First-principles data

formula & symmetry & system & functional & E(0/1-) - E$_{VBM}$ [eV] & E$_{CBM}$ - E(0/1-) [eV] \\
\hline
KAgHfTe2Se & P21/m & N on Te's site, site 2e at 0.41 0.25 0.63 & HSE06 hybrid DFT & 0.03 & 0.59 \\